DFT results

With hybrid DFT (HSE06), we obtain for tetragonal Ba4Mg(CN2)4F2 [I-4, no. 82] a magnetic moment of 0.0 μ_B/atom.
With RPBE, we obtain for tetragonal iron hemiboride(312) [I4/mcm, no. 140] a surface energy γ of 2.5 J/m2.
With DFT (r2SCAN), we obtain for orthorhombic TaNb2Ru3 [Pmma, no. 51] a particle elongation (Gibbs–Wulff construction) of 1.01, a flatness of the equilibrium crystal habit of 1.07, a surface energy weighted by Wulff facet area fractions of 2.448 J/m2 and a formation energy of a 5 nm nanoparticle of -0.039 eV/atom.
Calculations on RuIn3 [P42/mnm] with hybrid DFT (HSE06) yield a calculated electronic band gap of 0.6 eV.
Calculations on neutral V_La in orthorhombic LaRhGe [Pnma, no. 62] with DFT (r2SCAN) yield a vacancy-induced change in total magnetic moment of 0.00 μB.
Calculations on orthorhombic MnFe3Al2 [Cmmm, no. 65] with DFT (r2SCAN) yield an elastic shear modulus of 66 GPa and a Young modulus of 170 GPa.
Calculations on orthorhombic Al4SbP3 [Amm2, no. 38] with derived from HSE06, and from the study of doping limits (r²SCAN+rVV10, against HSE06's band edges) yield a width of the Fermi-level window between the doping limits of 2.66 eV.
With r²SCAN+rVV10, we obtain for orthorhombic Y2TiN [Immm, no. 71] (remark: the magnetic order is undecided) a magnetic moment of 0.1 μ_B/atom.